Calculated properties

CsInBiH [#156]
functional: AM05
remark: without LO-TO splitting
highest optical phonon frequency at Γ: 1354 cm^-1

SrFeO2Cl [C2/m]
functional: DFT (PBEsol)
remark: not the ground state; without LO-TO splitting
highest optical phonon frequency at Γ: 595 cm^-1

Ru4RhNi [#156]
functional: PET-OMat-S (machine-learned potential)
remark: without LO-TO splitting
highest optical phonon frequency at Γ: 266 cm^-1

Fe2NiAs [I4/mmm]
functional: PET-OMat-S (machine-learned potential)
remark: without LO-TO splitting
highest optical phonon frequency at Γ: 253 cm^-1

RuRhPtAl3 [#38]
functional: PET-OMAD-S (machine-learned potential)
remark: without LO-TO splitting
highest optical phonon frequency at Γ: 343 cm^-1

RhAg2F8 [#12]
functional: r2SCAN meta-GGA
remark: doubtful: it relaxed to a cell whose proportions differ from the given one's by over 8%; without LO-TO splitting
highest optical phonon frequency at Γ: 602 cm^-1

V2NiCu [P4/mmm]
functional: DFT (PBEsol)
remark: without LO-TO splitting
highest optical phonon frequency at Γ: 287 cm^-1

MoCo2Ni [#119]
functional: EAM (force field)
remark: without LO-TO splitting
highest optical phonon frequency at Γ: 284 cm^-1

Y6FeSn2 [#189]
functional: DFT (PBEsol)
remark: without LO-TO splitting
highest optical phonon frequency at Γ: 189 cm^-1

GeSb2Se2Te2 [R-3m]
functional: MACE-MPA-0 (machine-learned potential)
remark: without LO-TO splitting
highest optical phonon frequency at Γ: 163 cm^-1

Sc5AsSe5 [#12]
functional: MACE-MPA-0 (machine-learned potential)
remark: without LO-TO splitting
highest optical phonon frequency at Γ: 231 cm^-1

Sc2RuZn4 [P4/nmm]
functional: DFT (PBEsol)
remark: without LO-TO splitting
highest optical phonon frequency at Γ: 300 cm^-1

Al2Se5 [#12]
functional: PET-OMAD-S+D3(BJ) (machine-learned potential)
remark: without LO-TO splitting
highest optical phonon frequency at Γ: 446 cm^-1

ZrRuIrAl [F-43m]
functional: SG4
remark: without LO-TO splitting
highest optical phonon frequency at Γ: 288 cm^-1

Hf3WC4 [#12]
functional: DFT (PBEsol)
remark: without LO-TO splitting
highest optical phonon frequency at Γ: 704 cm^-1

Ti5Co [#194]
functional: SevenNet-l3i5 (machine-learned potential)
remark: without LO-TO splitting
highest optical phonon frequency at Γ: 258 cm^-1